Calculated properties

Compound  Space group  Case  Functional  Lowest zone-centre optic mode frequency (negative when imaginary) [cm^-1]
ZnIn2SnN4  #82  fixed ZnGa2SnN4 cell  MACE-MPA-0+D3(BJ) (machine-learned potential)  89.43
ordered GaTe0.5Se0.5  #187  -  HSE06+D3  13.27